Calculated properties

Sc on Hf's site next to a vacancy of O in HfO2 [Pca21] (charge +2, spin 1/2, on the O site with 3 Hf at a mean 2.10 Å, about C1 symmetry, nucleus: Hf with 7 O at 2.09 to 2.20 Å, 2.15 Å from the atom with the most spin) was studied in hybrid DFT (HSE06) (remark: the electron may be partly the host's own; the isotropic part lacks core polarization), where its isotropic ¹⁷⁷Hf hyperfine coupling a equals -19.8 MHz and its axial ¹⁷⁷Hf hyperfine coupling b (A∥ = a + 2b) equals -0.80 MHz.